Calculated properties

Q: What does DFT-r2SCAN give for Ca/Hf co-substituted wurtzite GaN with cation-site fractions of 12.5% Ca and 12.5% Hf (zero stress, single Ga36Ca6Hf6N48 SQS, monodomain state) (remark: not checked against measurements)?
A: The elastic constant C11 is 269 GPa, the elastic constant C12 is 128 GPa, the elastic constant C13 is 107 GPa, the elastic constant C33 is 249 GPa and the elastic constant C44 is 74 GPa.

Q: What does DFT-PBEsol give for wurtzite-structure AlN with 16.7% of its cation sites occupied by La ((0001) film, -1% biaxial strain, one Al40La8N48 SQS, single-domain) (remark: not checked against measurements)?
A: The elastic constant C11 is 276 GPa, the elastic constant C12 is 139 GPa, the elastic constant C13 is 107 GPa, the elastic constant C33 is 299 GPa and the elastic constant C44 is 70 GPa.

Q: What does r2SCAN+rVV10 give for wurtzite-structure Ga0.75Sc0.25N with 8.33% of its cation sites occupied by B (zero stress, single Ga32Sc12B4N48 SQS, monodomain state) (remark: not checked against measurements)?
A: The elastic constant C11 is 276 GPa, the elastic constant C12 is 132 GPa, the elastic constant C13 is 116 GPa, the elastic constant C33 is 268 GPa and the elastic constant C44 is 79 GPa.

Task: estimate the DFT-HSE06 result for wurtzite-structure GaN with 50% of its cation sites occupied by Sc (zero stress, single Ga24Sc24N48 SQS, monodomain state) (remark: not checked against measurements).
Answer: elastic constant C11 271 GPa, elastic constant C12 145 GPa, elastic constant C13 128 GPa, elastic constant C33 161 GPa and elastic constant C44 84 GPa

Task: estimate the r2SCAN+rVV10 result for polar orthorhombic (Pca21) Hf0.5Zr0.5O2 with Ga on 6.25% of the cation sites and F on 3.12% of the anion sites (stress-free, one quasi-random Hf15Zr15Ga2O62F2 cell, single domain, axis 1 the long one and 3 along the polarization as counted from fluorite) (remark: not checked against measurements).
Answer: elastic constant C11 341 GPa, elastic constant C22 384 GPa, elastic constant C33 391 GPa, elastic constant C23 128 GPa, elastic constant C13 100 GPa and elastic constant C12 126 GPa

Task: estimate the DFT-PBEsol result for polar orthorhombic (Pca21) HfO2 with Al on 6.25% of the cation sites and compensating vacancies on 1.56% of the O sites (stress-free, one quasi-random Hf30Al2O63 cell, single domain, axis 1 the long one and 3 along the polarization as counted from fluorite) (remark: not checked against measurements).
Answer: elastic constant C11 326 GPa, elastic constant C22 380 GPa, elastic constant C33 388 GPa, elastic constant C23 128 GPa, elastic constant C13 98 GPa and elastic constant C12 127 GPa

Q: What does DFT-PBEsol give for zirconium-doped wurtzite Al0.75Sc0.25N (18.8% of the cation sites) with 6.25% compensating cation vacancies (zero stress, single Al24Sc12Zr9N48 SQS, monodomain state) (remark: not checked against measurements)?
A: The elastic constant C11 is 254 GPa, the elastic constant C12 is 161 GPa, the elastic constant C13 is 131 GPa, the elastic constant C33 is 154 GPa and the elastic constant C44 is 112 GPa.

Task: estimate the DFT-HSE06 result for Ca/Si co-substituted wurtzite GaN with cation-site fractions of 25% Ca and 25% Si (zero stress, single Ga24Ca12Si12N48 SQS, monodomain state) (remark: not checked against measurements).
Answer: elastic constant C11 248 GPa, elastic constant C12 117 GPa, elastic constant C13 102 GPa, elastic constant C33 259 GPa and elastic constant C44 78 GPa

Task: estimate the DFT-HSE06 result for polar orthorhombic (Pca21) Hf0.5Zr0.5O2 with Ge on 6.25% of the cation sites and uncompensated vacancies on 3.12% of the O sites (stress-free, one quasi-random Hf15Zr15Ge2O62 cell, single domain, axis 1 the long one and 3 along the polarization as counted from fluorite) (remark: not checked against measurements).
Answer: elastic constant C11 313 GPa, elastic constant C22 359 GPa, elastic constant C33 345 GPa, elastic constant C23 110 GPa, elastic constant C13 82 GPa and elastic constant C12 111 GPa

Task: estimate the DFT-PBEsol result for polar orthorhombic (Pca21) HfO2 with 12.5% Si on the cation sites, the dopants filling adjacent cation planes in turn, normal to the a axis (fully relaxed (zero stress), Hf28Si4O64 supercell, single ferroelectric domain, Voigt axes 1 ∥ long lattice vector and 3 ∥ P counted from fluorite) (remark: not checked against measurements).
Answer: elastic constant C11 350 GPa, elastic constant C22 372 GPa, elastic constant C33 374 GPa, elastic constant C23 137 GPa, elastic constant C13 113 GPa and elastic constant C12 143 GPa

Task: estimate the DFT (LDA) result for polar orthorhombic (Pca21) HfO2 with Sr on 6.25% of the cation sites and compensating vacancies on 3.12% of the O sites ((001) film at 0% biaxial strain, one quasi-random Hf30Sr2O62 cell, single domain, axis 1 the long one and 3 along the polarization as counted from fluorite) (remark: not checked against measurements).
Answer: elastic constant C11 383 GPa, elastic constant C22 361 GPa, elastic constant C33 363 GPa, elastic constant C23 124 GPa, elastic constant C13 127 GPa and elastic constant C12 154 GPa

Task: estimate the DFT-HSE06 result for wurtzite-structure ZnO with 25% of its cation sites occupied by Be (zero stress, single Zn36Be12O48 SQS, monodomain state) (remark: not checked against measurements).
Answer: elastic constant C11 244 GPa, elastic constant C12 124 GPa, elastic constant C13 106 GPa, elastic constant C33 234 GPa and elastic constant C44 56 GPa

Task: estimate the DFT-PBEsol result for wurtzite-structure Al0.75Sc0.25N with 4.17% of its cation sites occupied by Y (zero stress, single Al34Sc12Y2N48 SQS, monodomain state) (remark: not checked against measurements).
Answer: elastic constant C11 296 GPa, elastic constant C12 144 GPa, elastic constant C13 127 GPa, elastic constant C33 216 GPa and elastic constant C44 94 GPa

Task: estimate the DFT-PBEsol result for hafnium-doped wurtzite AlN (6.25% of the cation sites) with 2.08% compensating cation vacancies ((0001) film, +1% biaxial strain, one Al44Hf3N48 SQS, single-domain) (remark: not checked against measurements).
Answer: elastic constant C11 329 GPa, elastic constant C12 123 GPa, elastic constant C13 108 GPa, elastic constant C33 268 GPa and elastic constant C44 106 GPa

Q: What does DFT-HSE06 give for wurtzite Al0.67Sc0.33N with Gd on 16.7% of the cation sites (stress-free, one quasi-random Al24Sc16Gd8N48 cell, single domain) (remark: not checked against measurements)?
A: The elastic constant C11 is 251 GPa, the elastic constant C12 is 141 GPa, the elastic constant C13 is 127 GPa, the elastic constant C33 is 177 GPa and the elastic constant C44 is 91 GPa.

Q: What does DFT (LDA) give for wurtzite GaN with Ca on 16.7% of the cation sites and Zr on 16.7% of the cation sites (stress-free, one quasi-random Ga32Ca8Zr8N48 cell, single domain) (remark: not checked against measurements)?
A: The elastic constant C11 is 245 GPa, the elastic constant C12 is 130 GPa, the elastic constant C13 is 118 GPa, the elastic constant C33 is 214 GPa and the elastic constant C44 is 63 GPa.